Simulation summary

1. Ba2SrLaRuZnO8 (space group Amm2): HSE06 (remark: doubtful: the cell and its end members may not have kept one structure) energy of mixing from Sr3LaRuZnO8 and Ba3LaRuZnO8 in the Amm2 structure 16.00 meV/atom